[DFT (r2SCAN)] Nb5VMn4 (#123): shear modulus = 92.7 GPa, Young's modulus = 243 GPa, Poisson ratio = 0.31, density = 8.40 g/cm³, hydrostatic bulk modulus = 212 GPa, universal anisotropy index = 0.53
[DFT (r2SCAN)] MgNi6Ge6 (#191): shear modulus = 59.0 GPa, Young's modulus = 156 GPa, Poisson ratio = 0.33, density = 7.86 g/cm³, hydrostatic bulk modulus = 148 GPa, universal anisotropy index = 0.52
[DFT (r2SCAN)] RuRh6Pt (#123): shear modulus = 163 GPa, Young's modulus = 411 GPa, Poisson ratio = 0.26, density = 13.7 g/cm³, hydrostatic bulk modulus = 288 GPa, universal anisotropy index = 0.25
[r2SCAN+U] Sr2NiFeO6 (#225): shear modulus = 90.2 GPa, Young's modulus = 224 GPa, Poisson ratio = 0.24, density = 5.72 g/cm³, hydrostatic bulk modulus = 146 GPa, universal anisotropy index = 0.01
[DFT (r2SCAN)] Bi3InO6 (#148): shear modulus = 32.3 GPa, Young's modulus = 83.9 GPa, Poisson ratio = 0.30, density = 8.41 g/cm³, hydrostatic bulk modulus = 69.3 GPa, universal anisotropy index = 0.18
[DFT (r2SCAN)] Ba2PdZn4Ga3 (#115): shear modulus = 24.1 GPa, Young's modulus = 63.1 GPa, Poisson ratio = 0.31, density = 6.52 g/cm³, hydrostatic bulk modulus = 54.9 GPa, universal anisotropy index = 0.72
[DFT (r2SCAN)] Hf2GeAs3 (#115): shear modulus = 55.5 GPa, Young's modulus = 144 GPa, Poisson ratio = 0.30, density = 9.74 g/cm³, hydrostatic bulk modulus = 121 GPa, universal anisotropy index = 2.0
[DFT (r2SCAN)] RbNa2Si17 (Fd-3m): shear modulus = 56.0 GPa, Young's modulus = 137 GPa, Poisson ratio = 0.22, density = 2.52 g/cm³, hydrostatic bulk modulus = 82.0 GPa, universal anisotropy index = 0.01
[DFT (r2SCAN)] NaGaGe2O6 (C2/c): shear modulus = 53.0 GPa, Young's modulus = 135 GPa, Poisson ratio = 0.27, density = 4.87 g/cm³, hydrostatic bulk modulus = 92.0 GPa, universal anisotropy index = 0.95
[r2SCAN+rVV10] C2H6Br2SSe (P21/c): shear modulus = 5.0 GPa, Young's modulus = 13.2 GPa, Poisson ratio = 0.31, density = 2.81 g/cm³, hydrostatic bulk modulus = 11.2 GPa, universal anisotropy index = 3.0
[DFT (r2SCAN)] KLaPdO3 (#12): shear modulus = 42.9 GPa, Young's modulus = 109 GPa, Poisson ratio = 0.27, density = 5.74 g/cm³, hydrostatic bulk modulus = 67.8 GPa, universal anisotropy index = 1.8
[DFT (r2SCAN)] Ba3Sr2Pt (Immm): shear modulus = 7.7 GPa, Young's modulus = 19.4 GPa, Poisson ratio = 0.26, density = 4.07 g/cm³, hydrostatic bulk modulus = 13.2 GPa, universal anisotropy index = 1.1